Within DFT-LDA, a Ti dopant on a Sb site (Ti_{Sb}) (site 2 of 4) in Sb4S5Se (P1, #1) (substituted fraction x = 1/12) (remark: doubtful: it includes the strain energy of another functional's geometry) is found to have a ΔE_sub of -2.7 eV.
A 2D sheet of MoWSe4 (C2/m, #12) (2-layer stack) was studied in DFT-LDA, where its ionization energy equals 5.4 eV.
Within DFT-LDA, the (001) Co2SbAsSe2 surface (P21, #4) (t_film = 5.8 Å) is found to have a calculated bandgap energy of 0.0 eV.
Within DFT (PBE), the (100) ZrHfSi2 surface (P21/m, #11) (t_film = 15.9 Å) is found to have a mean nearest-neighbour (NN) spacing of 2.613 Å, a film thickness (nucleus to nucleus) of 14.36 Å and a separation of the closest pair of atoms of 2.474 Å.
A Cd dopant on an Ag site (Cd_{Ag}) in Al6Ag (R-3, #148) (substituted fraction x = 1/4) was studied in r2SCAN meta-GGA, where its density of states within about 0.4 eV of the Fermi energy equals 0.361 states/eV per atom.
The (100) surface of V2RuCoGe2 (Pmn21) (3.8 Å film) was studied in r2SCAN meta-GGA, where its work function φ equals 4.6 eV.
the (10-10) YLa surface (R-3m, #166) (t_film = 6.4 Å) was studied in DFT (PBE), where its density of states within about 0.2 eV of the Fermi energy equals 2.005 states/eV per atom.
Within PET-OMAD-S (machine-learned potential), the neutral Ti vacancy (V_{Ti}) (site 2 of 3) in IrTi3Si4 (Pm, #6) (32-site supercell, all Δμ = 0 relative to the elemental phases) is found to have a formation enthalpy of 1.9 eV.
A Zn dopant on a Si site (Zn_{Si}) in TiGeSi (Fdd2, #43) (substituted fraction x = 1/12) was studied in r2SCAN meta-GGA, where its density of states within about 0.4 eV of the Fermi energy equals 0.376 states/eV per atom.
Within DFT (PBEsol), SnGeSi6O16 (C2/m) is found to have a calculated bandgap energy of 3.4 eV.
Zr3HfO8 (Pmm2, #25) was studied in HSE06@PBE, where its calculated widest gap in the density of states around E_F equals 6.170 eV and its calculated electronic gap between occupied and empty levels equals 6.170 eV.
Within r2SCAN meta-GGA, the (10-10) surface of K2PtF6 (P-3m1) (15.3 Å film) (remark: doubtful: it includes the strain energy of another functional's geometry) is found to have a specific surface energy of 0.2 J/m^2.